First-principles data

We ran r2SCAN+rVV10 on C15H18INO (No. 2) and found that its electrons per atom (filled shells, N 2p) is 3.3, its band centre from the valence band top (filled shells, N 2p) is -5.40 eV, its electrons per atom (filled shells, I 5p) is 4.9 and its band centre from the valence band top (filled shells, I 5p) is -1.99 eV.
When YPtGa2 (No. 63) is calculated with r2SCAN, the electrons per atom (filled shells, Y 4d) is 2.1, the band centre from the Fermi level (filled shells, Y 4d) is -2.73 eV, the electrons per atom (filled shells, Pt 5d) is 8.9, the band centre from the Fermi level (filled shells, Pt 5d) is -3.71 eV, the electrons per atom (filled shells, Ga 4s) is 1.1 and the band centre from the Fermi level (filled shells, Ga 4s) is -6.86 eV.